Calculated properties

Calculations on Hf₂ZrCN₂ (P3̄m1) with PET-OMat-S (machine-learned potential) yield a bulk elastic modulus of 240 GPa. With PET-OMat-S (machine-learned potential), we obtain for Fe₅Co₂Ni₃ (P4/mmm) a bulk elastic modulus of 155 GPa. With DFT (PBEsol), we obtain for NiCu₂Al₃ (P3̄m1) a bulk elastic modulus of 144 GPa. Calculations on Ti₂BiAlO₆ (R3) with SevenNet-0 (machine-learned potential) yield a bulk elastic modulus of 148 GPa. With SevenNet-0 (machine-learned potential), we obtain for KMg₃ZnAsO₃ (Amm2) a bulk elastic modulus of 52 GPa. With EAM (force field), we obtain for Co₂Ni₃Cu (Cm) a bulk elastic modulus of 163 GPa. With SevenNet-l3i5 (machine-learned potential), we obtain for NaAgF₂ (Pm) a bulk elastic modulus of 49 GPa. Calculations on WMoS2Te2 (Cm) with PET-OMAD-S+D3(BJ) (machine-learned potential) yield a bulk elastic modulus of 89 GPa. Calculations on Ba₂TiNbS₆ (P3̄m1) with DFT-LDA yield a bulk elastic modulus of 61 GPa. With PET-MAD-S 1.6 (machine-learned potential), we obtain for Cd6TeSSe4 (Cm) a bulk elastic modulus of 47 GPa. With PET-OMat-S (machine-learned potential), we obtain for SnSi₂Ge₃ (Cm) a bulk elastic modulus of 59 GPa. Calculations on BaCaMoWO8 (I-4) with PET-OMat-S (machine-learned potential) yield a bulk elastic modulus of 61 GPa. Calculations on TaNbN2 (P-6m2) with PET-OMat-S (machine-learned potential) yield a bulk elastic modulus of 332 GPa. Calculations on La₂InScO₆ (R3) with SevenNet-0 (machine-learned potential) yield a bulk elastic modulus of 114 GPa. Calculations on Zn₈La₄C₄As₃P (I4mm) with MACE-MPA-0 (machine-learned potential) yield a bulk elastic modulus of 83 GPa. With DFT (PBE), we obtain for LiBC5 (Amm2) a bulk elastic modulus of 133 GPa.